formula	symmetry	theory	remark	result
Cr2Te4Tl	R-3m	r2SCAN+rVV10	-	average volume per atom 27.1 A^3/atom
C3H10Br3NSn	P21	r2SCAN+rVV10	-	energy spacing of the two uppermost valence bands 0.38 eV
Br6CsLiU	P-31c	r2SCAN+U	-	electron effective mass in the ab plane 18 m₀
ordered Hf0.25Ti0.75	P63/mmc	DFT-r2SCAN	metallic, and in good metals electrons carry most of the heat	B/G 2.14; longitudinal elastic wave velocity (vl) 5.08 km s⁻¹; transverse elastic wave velocity vt 2.72 km s⁻¹; mean sound velocity vm 3.04 km s⁻¹; Debye temperature θD 342 K; minimum phonon thermal conductivity 0.83 W/m-K